Crystal & Symmetry & System & Theory & Remark & θ_D from elastic constants [K] \\
\hline
Pd2Mo2GeSi & Pmc21 & - & r²SCAN & - & 372.9 \\
Ga3InSbAs3 & P1 & in the InAl3SbAs3 lattice & r²SCAN & - & 295.4 \\
Ga2In3PAs4 & Cm & - & PET-OMAD-S (machine-learned potential) & - & 265.4 \\
LiK2Rb3Sb2 & R-3m & - & HSE06 & - & 135.8 \\
SnGe & P63mc & - & GFN1-xTB (tight binding) & - & 226.5 \\
AlV2 & Cmcm & - & PET-OMat-S (machine-learned potential) & - & 419.5 \\
BaCa2Sn & Cmcm & - & PBEsol & - & 183.3 \\
Al3InPAs3 & P3m1 & - & r²SCAN & - & 369.3 \\
Ta3W6Mo2 & C2/m & - & PBEsol & - & 358.8 \\
CaCdV2O7 & C2 & - & HSE06 & - & 393.1 \\
ZnCdSr2O2S2 & P3m1 & - & HSE06 & - & 311.0 \\
Co2TaB & P21/c & - & r²SCAN & - & 524.1 \\
MnCu2Cl4 & I-4 & - & PBEsol & - & 141.8 \\
Nb2WHfO8 & Cmmm & - & PBEsol & - & 504.6 \\
NiRb2Cl5 & I4mm & - & PBEsol & - & 163.5 \\
Ga2NiHf & Cmcm & - & PBEsol & - & 363.5 \\
InAgSiSe4 & I-4 & - & PBEsol & - & 214.2 \\
MnPt2Fe & Pmmm & - & PBEsol & not the ground state & 330.9 \\
CdK2Cl4 & C2/m & - & r²SCAN & - & 215.5 \\
Be4KAs3 & P4/mmm & - & PBEsol & - & 369.5 \\
AlSiO3 & P-31m & - & PBEsol & - & 793.7 \\
Al5Mn2Zr & I4/mmm & - & PET-OMat-S (machine-learned potential) & - & 537.0 \\
ZnHg2BeTe4 & P-4m2 & - & PBEsol & - & 183.1 \\
RhCuZn4 & C2/m & - & PBEsol & - & 295.5 \\